First-principles data

Compound; Case; Theory; Distance from the Mg atom to its nearest neighbour, C (charge +2) [Å]
4H-carborundum; Mg_i; r2SCAN; 2.03